Calculated properties

When Si adatom layer on the (321) face of molybdenum (lateral cell area: 1.11 nm²) is calculated with optB88-vdW//rev-vdW-DF2, the average formation energy per adsorbate at a coverage of 13.5 nm⁻², relative to gas-phase SiH4 and H2 is -0.91 eV and the average formation energy per adsorbate at a coverage of 16.2 nm⁻², relative to gas-phase SiH4 and H2 is -0.78 eV. We ran ωB97M-V//ωB97X-D3(BJ) on F⁻ formation from gas-phase IF5⁻ by neutral loss of IF4 (remark: not checked against measurements; unsure, as CCSD(T) disagrees) and found that its dissociation energy at 0 K is 2.94 eV. When Si-doped, O-deficient polar orthorhombic Pca2_1 HfO2 with Si on 3.12% of cation sites and uncompensated vacancies on 3.12% of O sites (0 GPa, one Hf31SiO62 quasirandom supercell, spatially uniform +P to −P switching, cross-plane oxygen motion through Pbcm) is calculated with r2SCAN+rVV10, the transition-state cell volume normalised by the number of cation sites is 31.82 Å³ and the computed energy gap (at the transition state) is 1.56 eV. When an O atom (bonded to 1 In, 1 Ga and 1 Zn; 2.71 Å from the defect) at an O vacancy (charge 0; the missing O was bonded to 1 In, 1 Ga and 1 Zn; nearest metals Zn at 1.6 Å, Ga at 1.8 Å, In at 2.5 Å, Zn at 2.6 Å and In at 3.1 Å) in a-InGaZnO4 (low density, 5.24 g/cc) is calculated with HSE06 on r2SCAN geometries (remark: such values missed their lab check; a learned potential made the glass), the ¹⁷O quadrupolar coupling constant C_Q is 4.95 MHz. We ran transition-state theory on PBE0-D3(BJ) on the gas-phase reaction SiF3(StBu) → SiF3(SH) + Me2C=CH2 (remark: not checked against measurements) and found that its log10 of the high-pressure-limit rate constant in s⁻¹ at 200 °C is -5.4, its log10 of the high-pressure-limit rate constant in s⁻¹ at 300 °C is -2.0 and its log10 of the high-pressure-limit rate constant in s⁻¹ at 400 °C is 0.4. When the removal of one surface atom as GaF3(g) on GaN(0001) with every outermost Ga singly capped (OH:H2O = 3:1), after adsorptive uptake of 5.7 HF nm⁻² (A = 1.05 nm² per surface cell) is calculated with r2SCAN+rVV10 (remark: not checked against measurements; a rebuilt layer, which a real surface needn't reach; an upper bound; the polar slab has an unscreened field; the starting surface has a lower form), the removal energy at the easiest site found, with any ligands taken from the surface is 4.02 eV. When the aqueous Si(OH)3-F + H2O reaction (Si–F cleavage assisted by HF) (extra explicit waters: 3, etchant: 1 M, mechanism: associative, path: alternative to the lowest found) is calculated with ωB97M-V/SMD//B3LYP-D4 (remark: this method missed its lab check), the activation free energy at 25 °C (largest rise from the reactants or any earlier minimum) is 81.6 kJ/mol. When the reaction O-H* + HfCp(NMe2)3 → O-Hf(C5H5)(NMe2)2* + HNMe2 (HfCp(NMe2)3 = (cyclopentadienyl)tris(dimethylamido)hafnium) at a full inhibitor layer of (dimethylamino)trimethylsilane (bound by SiMe3(NMe2) + H* → SiC3H9* + C2H7N; 2.5 per nm²) on amorphous HfO2 with 6.7 OH per 100 Å² of surface (slab cell with a surface area of 1.19 nm²) is calculated with rev-vdW-DF2//r2SCAN+rVV10 (remark: not checked against measurements; a surface atom is drawn up, over an unknown barrier; one patch of a glass that a learned potential made), the adsorbed-product state energy with respect to the isolated reactants is 0.53 eV. When a single gas-phase pair of neutral Na and Rh atoms (lowest electronic state found, relative to the separated-atom limit) is calculated with scalar-relativistic LDA (remark: not checked against measurements), the potential energy of interaction with the atoms 1.1 Å apart is 48.49 eV, the potential energy of interaction with the atoms 1.2 Å apart is 29.72 eV, the potential energy of interaction with the atoms 1.3 Å apart is 18.03 eV, the potential energy of interaction with the atoms 1.4 Å apart is 10.85 eV, the potential energy of interaction with the atoms 1.5 Å apart is 6.489 eV and the potential energy of interaction with the atoms 1.6 Å apart is 3.844 eV. We ran r2SCAN+rVV10 on rescaled r2SCAN geometries on a B interstitial in cubic RuSi (ruthenium monosilicide) in Pm-3m, #221 (B in its ground-state site, adjacent to 2 Si and 4 Ru, alpha-rhombohedral boron as the reference state) (remark: not checked against measurements) and found that its solution energy E_sol excluding zero-point energy is 2.82 eV. We ran optB88-vdW//rev-vdW-DF2 on CH3CHCH* on Al/Ni-terminated NiAl(110) (remark: the same calculation in rev-vdW-DF2 missed its lab check) and found that its ΔE_form (ref. CH4(g) and H2(g)) is 2.81 eV. When the gas-phase reaction MoO2I → MoO2 + I is calculated with a collision-limit estimate on ωB97M-V//PBE0-D3(BJ) with Lindemann falloff (remark: not checked against measurements), the log10 of the upper limit to the rate constant in s⁻¹ at 300 °C in 100 Pa of N2 is -14.1.